## amorphous In-Ga-Zn oxide (In:Ga:Zn = 2:1:1), Zn atom (bonded to 4 O at 1.89 to 2.05 Å), defect-free, quenched sample 6
LAK on r²SCAN geometries results
remark: such values missed their lab check; a learned potential made the glass
quadrupole coupling C_Q of ⁶⁷Zn: 28.8 MHz

## α-Al2O3 (R-3c), C on O's site next to a vacancy of O, charge 0, atom: O with 4 Al at 1.78 to 2.15 Å, 2.6 Å from the defect
HSE06 ΔSCF on r²SCAN geometries results
remark: such values missed their lab check
core-level O 1s binding-energy shift (relative to the perfect crystal): -0.98 eV